Simulation summary

SCAN+rVV10 run on SrInP(100) surface (space group Pnma), thickness t = 11.1 Å finished: electronic DOS in a window of about ±0.2 eV centered on the Fermi energy = 0.388 states/eV per atom
DFT-LDA run on IrRhCoAl3(110) surface (space group P4mm), thickness t = 8.3 Å (remark: doubtful: it includes the strain energy of another functional's geometry) finished: surface energy per unit area = 2.37 J/m^2
r2SCAN+D4 run on Ga5AlN6 (space group Pmm2), point defect V_N^0 (site 4 of 4), 48-atom cell, μi = μi(pure element) finished: defect formation energy = 4.49 eV
PBE0@PBE run on Al3PAs2 (space group Imm2), (010) surface, 6.0 Å film finished: electron affinity χ = 4.52 eV
optPBE-vdW run on Li2Cu2TeO6 (space group C2/m), neutral Cu vacancy, 33-atom cell finished: net μ_spin per cell = 0.999 Bohr magnetons, maximum site-projected spin moment = 0.526 Bohr magnetons
PBE0 run on CaGa4O7 (space group C2/c) finished: calculated max. energy gap near EF = 5.194 eV, calculated HOMO-LUMO energy gap ΔEHL = 5.194 eV
r²SCAN run on NiAs-type ScTe(11-20) surface, thickness t = 18.2 Å finished: E_vac − EF = 3.38 eV
HSE run on InAlBP3 (space group P3m1), point defect Ge_P (next to 1 B), site fraction 1/27 (remark: doubtful: it includes the strain energy of another functional's geometry) finished: substitution energy E_sub = 2.58 eV
r²SCAN run on Ba3Zr2TaO9 (space group P-3m1), point defect F_O (next to 2 Zr), site fraction 1/18 finished: electronic DOS in a window of about ±0.4 eV centered on the Fermi energy = 0.223 states/eV per atom
optPBE-vdW run on TiPd2In(10-10) surface (space group P6_3/mmc), thickness t = 3.8 Å finished: E_vac − EF = 4.65 eV
r2SCAN+rVV10 run on YCu3Ga2(10-10) surface (space group P6_3/mmc), thickness t = 10.6 Å finished: surface energy per unit area = 1.87 J/m^2
r2SCAN+D3(BJ) run on BiSb5Se2Te7 (space group P3m1), point defect P_Se (3-fold site), site fraction 1/6 finished: calculated max. energy gap near EF = 0.360 eV, calculated HOMO-LUMO energy gap ΔEHL = 0.000 eV
MACE-MPA-0 (machine-learned potential) run on Cs2ThBr5I (space group I4mm), point defect I_i^0, 36-atom cell, μi = μi(pure element) finished: defect formation energy = 0.68 eV
GGA-PBEsol run on NaAgIn2Te4 (space group I-42m) finished: C44 = 9.25 GPa, Poisson's ratio (Voigt–Reuss–Hill average) = 0.383, polycrystalline longitudinal elastic wave velocity vl = 2.952 km s⁻¹, polycrystalline transverse sound velocity = 1.287 km s⁻¹, θD from the mean sound velocity = 132.5 K
r2SCAN+rVV10 run on Na2PdH6 (space group Fm-3m) finished: hole conductivity effective mass (directional harmonic mean) = 0.960 m0
r²SCAN run on Ba2Zn3In4Sn (space group P-4m2), point defect V_Zn^0 (5-fold site), 30-atom cell, μi = μi(pure element) finished: defect formation energy = 0.49 eV
GGA-PBEsol run on RhPtNi2 (space group I-4m2) finished: volume = 12.4 Å3/atom
evGW0@PBEsol run on CuAgB2C8N8 (space group F-43m) finished: median of the energy distribution of optical transitions = 10.79 eV
MS-PBEl run on Ba4AsP (space group P4/mmm) (remark: doubtful: it includes the strain energy of another functional's geometry) finished: ΔEf = -0.92 eV per atom
DFT-LDA run on β-RbCrCl3(100) surface, thickness t = 12.0 Å (remark: not the ground state) finished: magnetic moment per atom = 0.80 μB per atom
r²SCAN run on Ca2NiWO6 (space group P21/c), N substituting for O (site 3 of 3), 1 in 24 finished: net μ_spin per cell = 7 Bohr magnetons, maximum site-projected spin moment = 1.672 Bohr magnetons
mBEEF run on BaCuBi (space group P-6m2), point defect Ag_Cu, site fraction 1/8 (remark: doubtful: it includes the strain energy of another functional's geometry) finished: substitution energy E_sub = -0.32 eV
v2-sregTM run on LiMoOsAl (space group F-43m), neutral Mo-on-Os antisite, 32-atom cell finished: electronic DOS in a window of about ±0.4 eV centered on the Fermi energy = 0.373 states/eV per atom
HSE run on MoO3 (space group P1), neutral O vacancy (site 3 of 12), 32-atom cell, Mo-rich (remark: doubtful: it includes the strain energy of another functional's geometry) finished: defect formation energy = 1.16 eV
GGA-PBEsol run on In4PAs3 (space group Pmn21), (100) surface, 8.5 Å film finished: ionization energy = 4.98 eV
r2SCAN+rVV10 run on LaPdNiSb2 (space group P4/nmm), point defect Sb_Pd^0, periodic cell with 30 atoms finished: electronic DOS in a window of about ±0.4 eV centered on the Fermi energy = 0.403 states/eV per atom
HSE run on Ta5Rh4Pt (space group P4/mmm) finished: calculated band-gap energy = 0.00 eV
HSE run on Cd2STe (space group Pmn2_1), point defect Cu_i^0, 32-atom cell, μi = μi(pure element) (remark: doubtful: it includes the strain energy of another functional's geometry) finished: defect formation energy = 1.90 eV
HISS run on Nb2W2Mo (space group Fmm2), (010) surface, 9.0 Å film finished: calculated band-gap energy = 0.00 eV
BEEF-vdW run on Fe2Zn2OTe3 (space group P222_1), point defect V_O^0, periodic cell with 32 atoms finished: electronic DOS in a window of about ±0.4 eV centered on the Fermi energy = 0.694 states/eV per atom, net μ_spin per cell = 0.012 Bohr magnetons, maximum site-projected spin moment = 2.602 Bohr magnetons
HSE run on EuFCl (space group P4/nmm), (100) surface, 6.0 Å film finished: electron affinity χ = 1.41 eV
SevenNet-0 (machine-learned potential) run on Ti2CoAl (space group I4/mmm), neutral Al vacancy, 32-atom cell, from the pure elements finished: defect formation energy = 3.21 eV